DFT results

crystal & space group & system & method & result \\
\hline
GeSb2Se2Te2 & - & sheet, +1% uniaxial strain in its plane, at right angles to a shortest lattice vector & rVV10 & mean distance to the nearest neighbour 2.906 Å; height between the outermost atoms 10.99 Å; shortest distance from Te to its first shell of neighbours 3.015 Å; longest distance from Te to its first shell of neighbours 3.215 Å; transverse strain in the plane -0.293 % \\
Nb$_2$TaCaO$_6$ & Amm2 & -4.5% biaxial strain in the (100) plane, other dimensions held & PBEsol & mean distance to the nearest neighbour 1.981 Å; shortest distance from Nb to its first shell of neighbours 1.872 Å; longest distance from Nb to its first shell of neighbours 2.103 Å \\
tetragonal TiPbO$_3$ & P4mm & +2% biaxial strain in the (001) plane, other dimensions held & PBE & mean distance to the nearest neighbour 2.001 Å; shortest distance from Ti to its first shell of neighbours 1.733 Å; longest distance from Ti to its first shell of neighbours 1.733 Å \\
SnAgAu$_2$ & P$\bar{6}$m2 & +2% biaxial strain in the (0001) plane, other dimensions held & LDA & mean distance to the nearest neighbour 2.754 Å; shortest distance from Sn to its first shell of neighbours 2.819 Å; longest distance from Sn to its first shell of neighbours 2.819 Å \\
SnPbSr$_6$O$_2$ & P4/mmm & +2% uniaxial strain along [100], other dimensions held & LDA & mean distance to the nearest neighbour 2.740 Å; shortest distance from O to its first shell of neighbours 2.517 Å; longest distance from O to its first shell of neighbours 2.573 Å \\
Si$_6$Ge$_5$C & Cm & +1.8% shear strain between [001] and [010] & r²SCAN & mean distance to the nearest neighbour 2.185 Å; shortest distance from Si to its first shell of neighbours 1.963 Å; longest distance from Si to its first shell of neighbours 2.354 Å \\
Ni$_3$CoHf$_2$Si$_4$ & C222 & -2.25% biaxial strain in the (100) plane, other dimensions held & PBE & mean distance to the nearest neighbour 2.342 Å; shortest distance from Ni to its first shell of neighbours 2.226 Å; longest distance from Ni to its first shell of neighbours 2.235 Å \\
Hg$_3$Pb$_2$SeTe$_4$ & Imm2 & +2.4% shear strain between [001] and [100] & PBEsol & mean distance to the nearest neighbour 2.809 Å; shortest distance from Te to its first shell of neighbours 2.787 Å; longest distance from Te to its first shell of neighbours 3.373 Å \\
GaInO$_3$ & Cm & +2% uniaxial strain along [010], other dimensions held & PBEsol & mean distance to the nearest neighbour 1.963 Å; shortest distance from Ga to its first shell of neighbours 1.888 Å; longest distance from Ga to its first shell of neighbours 2.112 Å \\
GdGa2AlO6 & R3 & on the lattice of InGa2AlO6 & PBEsol & mean distance to the nearest neighbour 1.936 Å; mean distance from the Gd site to its 6 nearest neighbours 2.306 Å \\
NbHf$_2$C$_2$N & I4mm & on the lattice of Hf2ZrC2N & PBE & mean distance to the nearest neighbour 2.287 Å; mean distance from the Nb site to its 6 nearest neighbours 2.316 Å \\
monoclinic Ga$_2$O$_3$ & - & +3.38% shear strain between [001] and [010] & PBEsol & mean distance to the nearest neighbour 1.866 Å; shortest distance from O to its first shell of neighbours 1.840 Å; longest distance from O to its first shell of neighbours 2.122 Å \\